Calculated properties

Within HSE, SrSnS2(100) (Pmn21, No. 31) (film 10.4 angstroms in thickness) is found to have a theoretical smallest direct gap of 1.211 eV.

Within HISS, a two-dimensional structure of PdF4 (Cmce, No. 64) (1-layer-thick film) (remark: doubtful) is found to have a theoretical smallest direct gap of 1.727 eV.